First-principles data

Formula	Space group	System	Functional	Result
PtTa2Te6	C2/m	at the lattice parameters of PtV2Te6	r2SCAN+D3(BJ)	average nearest-neighbour interatomic distance 2.704 Å; average distance from the Ta site to its 8 nearest neighbors 2.847 Å
Cd3SnS3Te	Amm2	at the lattice parameters of Pb3SnS3Te	r²SCAN	average nearest-neighbour interatomic distance 2.676 Å; average distance from the Cd site to its 6 nearest neighbors 3.095 Å
NiCoPd3Al	P-6m2	at the lattice parameters of NiAuPd3Al	GGA-PBEsol	average nearest-neighbour interatomic distance 2.551 Å; average distance from the Co site to its 11 nearest neighbors 2.714 Å
MgHg5SeTe5	P3m1	-2.25% axial strain along [1-100] at fixed cross-section	r²SCAN	average nearest-neighbour interatomic distance 2.774 Å; shortest Mg nearest-neighbour distance 2.662 Å; largest Mg–ligand distance in the first coordination shell 2.796 Å
Sr4CuAg3Zn2	Cm	(001) plane strained biaxially by +2%, remaining dimensions unchanged	r²SCAN	average nearest-neighbour interatomic distance 2.863 Å; shortest Sr nearest-neighbour distance 3.278 Å; largest Sr–ligand distance in the first coordination shell 4.076 Å
Nb5Pb	Cmmm	sheared by +2.4% between the [001] and [100] axes	r²SCAN	average nearest-neighbour interatomic distance 2.836 Å; shortest Pb nearest-neighbour distance 2.886 Å; largest Pb–ligand distance in the first coordination shell 3.498 Å
Rh5Au	P4/mmm	at the lattice parameters of Rh5Ni	GGA-PBEsol	average nearest-neighbour interatomic distance 2.591 Å; average distance from the Au site to its 12 nearest neighbors 2.695 Å
Mo2SSe3	P3m1	+3% biaxial strain in the (0001) plane, other dimensions held	r2SCAN+D3(BJ)	average nearest-neighbour interatomic distance 2.510 Å; shortest Mo nearest-neighbour distance 2.444 Å; largest Mo–ligand distance in the first coordination shell 2.550 Å
NaO2Br	C2/c	at the lattice parameters of NaO2Cl	GGA-PBEsol	average nearest-neighbour interatomic distance 1.900 Å; average distance from the Br site to its 2 nearest neighbors 1.746 Å
Mo4N3	I4/mmm	at the lattice parameters of Ti4N3	r²SCAN	average nearest-neighbour interatomic distance 2.111 Å; average distance from the Mo site to its first coordination shell 2.135 Å
PtCoCu6	P4/mmm	(001) plane strained biaxially by +2.4%, remaining dimensions unchanged	GGA-PBEsol	average nearest-neighbour interatomic distance 2.552 Å; shortest Cu nearest-neighbour distance 2.527 Å; largest Cu–ligand distance in the first coordination shell 2.632 Å
CoHgF2	R-3m	spin arrangement: tetrahedral	GGA-PBEsol	average nearest-neighbour interatomic distance 2.249 Å